Calculated properties

At the r²SCAN level, Bi25VO40 (space group C2) shows a VB1–VB2 splitting of 0.26 eV.

At the r²SCAN level, monoclinic CsRb2Tl3F6 (space group C2/m) shows a VB1–VB2 splitting of 0.20 eV.

At the r2SCAN+rVV10 level, hexagonal Cs4Na2BiP (space group P-6m2) shows a VB1–VB2 splitting of 0.00 eV.

According to r2SCAN+rVV10, cubic Cs2CuScBr6 (space group Fm-3m) has a VB1–VB2 splitting of 0.00 eV.

According to r2SCAN+rVV10, orthorhombic Ba2ZnAs2 (space group Cmc21) has a VB1–VB2 splitting of 0.39 eV.

According to r2SCAN+U, monoclinic Sr2NiF8 (space group C2/m) has a VB1–VB2 splitting of 0.07 eV.

At the r²SCAN level, trigonal Ba3Al2HfO8 (space group P-3m1) shows a VB1–VB2 splitting of 0.00 eV.

According to r²SCAN, BaInTaO5 (space group C2/c) has a VB1–VB2 splitting of 0.18 eV.

At the r2SCAN+rVV10 level, triclinic C12H8F6O3 (space group P-1) shows a VB1–VB2 splitting of 0.00 eV.

At the r2SCAN+rVV10 level, monoclinic Cs2Tm2HfS6 (space group C2/m) shows a VB1–VB2 splitting of 0.00 eV.

At the r2SCAN+rVV10 level, C8H8OS2 (space group P-1) shows a VB1–VB2 splitting of 0.11 eV.

According to r²SCAN, Na2Hg(CO3)2 (space group R-3) has a VB1–VB2 splitting of 0.08 eV.

At the r²SCAN level, orthorhombic ZnScRhO4 (space group Imma) shows a VB1–VB2 splitting of 0.08 eV.

At the r²SCAN level, monoclinic In10SnS14 (space group Pm) shows a VB1–VB2 splitting of 0.07 eV.

At the r²SCAN level, feldspar-type SrGa2Si2O8 shows a VB1–VB2 splitting of 0.00 eV.

At the r2SCAN+rVV10 level, orthorhombic Ba3SnP4 (space group Pnma) shows a VB1–VB2 splitting of 0.00 eV.

At the r2SCAN+rVV10 level, tetragonal K2CaSnS4 (space group I-42m) shows a VB1–VB2 splitting of 0.00 eV.

At the r2SCAN+rVV10 level, tetragonal Li2TlAlSe4 (space group I-4) shows a VB1–VB2 splitting of 0.00 eV.

According to r²SCAN, trigonal PaRhSbH (space group P3m1) has a VB1–VB2 splitting of 0.83 eV.

According to r2SCAN+rVV10, monoclinic ordered AlTeBr0.5Cl0.5 (space group Cm) has a VB1–VB2 splitting of 0.04 eV.

At the r²SCAN level, trigonal Ra3In2MoO9 (space group P-3m1) shows a VB1–VB2 splitting of 0.00 eV.

At the r2SCAN+rVV10 level, rhombohedral NaPmTe2 (space group R-3m) shows a VB1–VB2 splitting of 0.00 eV.

At the r2SCAN+rVV10 level, monoclinic Rb3PmSm2S6 (space group C2/m) shows a VB1–VB2 splitting of 0.00 eV.

At the r2SCAN+rVV10 level, monoclinic Cs3TmY2Te6 (space group C2/m) shows a VB1–VB2 splitting of 0.00 eV.